Calculated properties

[GGA-PBEsol] α-quartz GeO2, interstitial Ar diffusion, path: the lowest for long-range travel along one line, charge 0 (remark: not checked against measurements): activation barrier for hopping = 0.19 eV, ΔV_m (> 0 if the migration barrier rises under compression) = 1.8 Å^3, slope of migration energy vs. tensile biaxial strain in the (001) plane = -11 meV/%, smallest signed change in migration barrier per unit tensile strain over all orientations, uniaxial stress along [100] = -72 meV/%, upper limit over orientations of the slope of hopping barrier versus tensile strain, uniaxial loading along [100] = 31 meV/%
[optB86b-vdW on r²SCAN geometries] NbSi2 [P6222, hexagonal], La diffusion by exchange with a vacancy, substitutional on the Si site, paired with V_Si (remark: not checked against measurements; activation energies built on it missed their lab check): activation energy for migration in the [001] direction = 2.42 eV, upper bound on the barrier to 3D long-range migration, E_m = 2.92 eV, peak energy of the highest impurity–vacancy exchange step, measured from the most strongly bound impurity–vacancy pair = 2.42 eV